{"compound": "hydroxylated α-cristobalite SiO2(101) with 4.9 single silanols per nm²", "system": "reaction O-V(NMe2)3* + H2O → O-V(NMe2)2(OH)* + HNMe2 (co-reactant's ligand exchange; following O-H* + V(NMe2)4 → O-V(NMe2)3* + HNMe2; the grafted V is bonded to one O of the surface), 1.63 nm² cell", "method": "RPBE//r2SCAN+rVV10", "remark": "not checked against measurements; the reference surface isn't in its lowest form; the reference surface relaxed to a lower form", "adsorption energy prior to reaction, negative for binding [eV]": -0.08, "ΔE_rxn from the separated reactants to the separated products [eV]": -0.44, "energy change from the separated reactants to the separated products, at the energetically preferred site found [eV]": -0.78, "energy of the adsorbed products relative to the separated reactants, before desorption [eV]": -0.17, "desorption energy of the gaseous product [eV]": -0.27}
{"compound": "Si(111) surface with each topmost Si atom bonded to one H atom", "system": "etch step (*Si)SiI3 + I2(g) → *SiI + SiI4(g) (I2 breaking the last Si-Si back bond; once the site has reacted with 2 HI), 1.15 nm² cell", "method": "rev-vdW-DF2//r2SCAN+rVV10", "remark": "not checked against measurements", "pre-reaction adsorption energy (negative = favorable) [eV]": -0.62}
{"compound": "otherwise H-covered Ge(001)-2×1", "system": "reaction GeH3SiH3(g) → GeH2SiH3* + H* (dissociative adsorption) at the two atoms of one dimer (bare Ge and bare Ge), 2.56 nm² cell", "method": "RPBE//r2SCAN+rVV10", "remark": "not checked against measurements", "adsorption energy prior to reaction, negative for binding [eV]": 0.24, "reaction energy with the separated reactants as the zero of energy, to the product [eV]": -0.98}
{"compound": "β-Si3N4(0001) functionalized with 6.0 NH2 and 6.0 NH per square nanometer", "system": "reaction Ga-N-H* + SiH2I2 → Ga-N-SiH2I* + HI (next cycle's ligand exchange; following N-H* + GaMe3 → N-GaMe2* + CH4 and then N-GaMe2* + NH3 → N-GaMe(NH2)* + CH4 and then N-GaMe(NH2)* + NH3 → N-Ga(NH2)2* + CH4; the grafted Ga is bonded to one N and one NH2 of the surface), 1.50 nm² cell", "method": "rev-vdW-DF2//r2SCAN+rVV10", "remark": "not checked against measurements", "adsorption energy prior to reaction (negative values indicate binding) [eV]": -1.56, "ΔE_rxn (separated reactants → separated products) [eV]": -0.15, "E_rxn at the preferred site among those considered (non-interacting reactants to non-interacting products) [eV]": -0.31, "reaction energy ΔEr before product desorption, referenced to the separated reactants [eV]": -1.52, "desorption energy of the gas-phase product [eV]": 1.37}
{"compound": "α-Al2O3(0001), hydroxylated, 15.3 bridging OH groups/nm²", "system": "reaction CoCp(CO)2 → Co(C5H5)(CO)* + CO (neutral ligand's displacement), 1.37 nm² cell", "method": "r2SCAN+rVV10", "remark": "not checked against measurements", "adsorption energy prior to reaction, negative for binding [eV]": -0.82, "ΔE_rxn from the separated reactants to the separated products [eV]": 1.06, "energy of the adsorbed products relative to the separated reactants, before desorption [eV]": 0.85, "desorption energy of the gaseous product [eV]": 0.21}
{"compound": "bare InP(110) facet", "system": "reaction N2H4 → NHNH2* + H* (dissociative adsorption), 1.47 nm² cell", "method": "HSE06-D3(BJ)//r2SCAN+rVV10", "remark": "not checked against measurements", "adsorption energy prior to reaction, negative for binding [eV]": -1.35, "reaction energy with the separated reactants as the zero of energy, to the product [eV]": -0.62, "energy of the product at the best site found, relative to the separated reactants [eV]": -0.70}
{"compound": "fluorine-terminated m-HfO2(-111) with a F surface density of 18.3 nm⁻²", "system": "ligand transfer F* + B(OCH3)3 → OCH3* + BF(OCH3)2, which hands OCH3 to a top Hf atom (originally bonded to 5 F and 3 O), 1.31 nm² cell", "method": "rev-vdW-DF2//r2SCAN+rVV10", "remark": "not checked against measurements; the starting site has a lower form; the surface is metastable, as it has a lower form", "pre-reaction adsorption energy, negative for a bound state [eV]": -0.64, "energy of the separated products relative to the separated reactants, in the most stable surface configuration found [eV]": -0.34}
{"compound": "F-covered Si0.5Ge0.5(100) surface (2×1, 1 F on each dimer atom)", "system": "etch step (*Si)2SiF2 + F2(g) → (*Si)SiF3 + *SiF (F2 breaking the Si-Si back bond; once the site has reacted with 1 F2), at the Si that starts bonded to F at 1.59, F at 1.59, Si at 2.33 and Si at 2.34 Å, whose 2.34 Å bond breaks, 1.22 nm² cell", "method": "HSE06-D3(BJ)//r2SCAN+rVV10", "remark": "not checked against measurements; one random arrangement of the alloy", "pre-reaction adsorption energy (negative = favorable) [eV]": -0.01, "product energy minus the sum of the isolated reactant energies [eV]": -7.35, "product energy relative to the separated reactants at the best site found [eV]": -7.51}